Simulation summary

Si₆H₁₆O₄P₂ (P-1, #2) by SevenNet-0+D3(BJ) (machine-learned potential) (remark: doubtful: it relaxed to a cell whose proportions differ from the given one's by over 8%) => enthalpy of formation -0.53 eV per atom
LaGeO₂Br (I4mm, #107) by PBEsol => enthalpy of formation -2.27 eV per atom
ordered LaIn₀.₂₅Ga₀.₇₅O₃ (P-1, #2) by HSE06 => enthalpy of formation -2.73 eV per atom
Hf₂Ni₃Si₄ (P-3m1, #164) by PET-OMat-S (machine-learned potential) => enthalpy of formation -0.40 eV per atom
GdCoGe₃ (Pmn2₁, #31) by PBEsol => enthalpy of formation -0.58 eV per atom
MgWN₂ (P6₃/mmc, #194) by PET-OMat-S (machine-learned potential) => enthalpy of formation -0.96 eV per atom
MoMnIrGe (F-43m) by PBEsol (remark: doubtful) => enthalpy of formation -0.19 eV per atom
VIrSi (P-62m, #189) by OFR2 (remark: doubtful) => enthalpy of formation -0.63 eV per atom